compound  space group  system  method  remark  result
Ca2CuF8  C2/m  +3% (010) biaxial strain  r2SCAN  doubtful  d_min(Ca–first shell) 2.268 Å
SrCaP4  C2  -  r2SCAN  -  d_min(Ca–first shell) 2.864 Å; longest Ca–neighbour distance in the first coordination sphere 3.183 Å
Ca2GeS4  P2_1/m  -  HSE06  -  d_min(Ca–first shell) 2.827 Å; longest Ca–neighbour distance in the first coordination sphere 2.985 Å
Ca2V3O8  C2/m  -  HSE06  -  d_min(Ca–first shell) 2.305 Å; longest Ca–neighbour distance in the first coordination sphere 2.423 Å
Ca2MnS3  C2/m  -  PBEsol  -  d_min(Ca–first shell) 2.780 Å; longest Ca–neighbour distance in the first coordination sphere 2.788 Å